Q: What does LAK on r²SCAN geometries give for a Zn atom (bonded to 4 O; 2.80 Å from the defect) at an O vacancy (charge +2; the missing O was bonded to 2 In and 1 Ga; nearest metals Ga at 2.0 Å, In at 2.4 Å, Zn at 2.8 Å, Ga at 2.8 Å and In at 2.8 Å) in low-density amorphous InGaZnO₄ (4.75 g/cm³) (remark: such values missed their lab check; a learned potential made the glass; includes a lasting rearrangement of the glass)?
A: The QCC C_Q for Zn-67 is 33.4 MHz.